Formula; Space group; Method; Remark; Total magnetic moment per atom [Bohr magnetons per atom]
cubic Laves phase TaBe2; -; r2SCAN-L; -; 0.00
triclinic Bi5Fe2O12; P1; r2SCANh; -; 0.05
triclinic GaTiOF5; P1; r2SCAN; -; 0.00
rhombohedral La2PSe; R-3m; r2SCAN; -; 0.00
Ca7LaN3; P3m1; optB86b-vdW; -; 0.00
orthorhombic ordered Sc1.5Al0.5N; Cmcm; r2SCAN; the magnetic order is undecided; 0.08
orthorhombic KTbZnTe3; Cmcm; r2SCANh; 4f moments left out; 0.00
defect chalcopyrite ZnGa2S4; I-4; r2SCANh; -; 0.00
cubic Li4MgPd6Ag4Si16; F-43m; r2SCAN; -; 0.00
tetragonal LiZnPS4; I-4; r2SCAN; -; 0.00
trigonal CaGeN; P-3m1; r2SCAN; -; 0.00
monoclinic Sr2Ag3In; Cm; revTPSS; -; 0.00
trigonal Y5N4; P-3m1; LDA; -; 0.00
monoclinic CsNbSBr4; C2; r2SCAN; -; 0.00
hexagonal BaCu3Ge2; P6/mmm; r2SCAN; -; 0.00
orthorhombic NaLiTe; Pnma; vdW-DF-cx; -; 0.00
orthorhombic Ni4InSb; Cmcm; r2SCAN; -; 0.00
orthorhombic K2PdAs2; Cmcm; HSE06; -; 0.00
Ag2GeTe2Se; Cc; r2SCAN; -; 0.00
rhombohedral Hf2SiSe2; R-3m; r2SCAN+rVV10; -; 0.00
orthorhombic MoMn3B4; Pmm2; r2SCAN; -; 0.87
rhombohedral ZrCl; R-3m; r2SCAN+D4; -; 0.00
trigonal ScCrBr6; P-31c; r2SCAN+U+rVV10; the magnetic order is undecided; 0.00
rhombohedral Li4Sn3O8; R-3m; HSE06; -; 0.00